First-principles data

| Compound | Space group | Theory | ΔHf [eV atom⁻¹] | measured |
|---|---|---|---|---|
| HgC4F6 | No. 2 | r2SCAN+D4 | -0.87 | - |
| Cs3OI | No. 194 | r2SCAN+rVV10 | -1.50 | - |
| SrN2O4 | No. 1 | r²SCAN | -1.10 | SrN2O4 (phase not stated): formation enthalpy = -750.4 kJ/mol (298 K) |
| BaRh2Sb (barium rhodium antimonide) | No. 194 | r2SCAN+rVV10 | -0.60 | - |
| KCuSe | R-3c | r2SCAN+rVV10 | -0.69 | - |
| Na4IrO5 | P-1 | r²SCAN | -1.47 | - |
| PbMg2O4 (lead magnesium oxide) | No. 74 | r²SCAN | -2.09 | - |
| Cs2CaH4 (cesium calcium hydride) | No. 139 | PBE | -0.34 | - |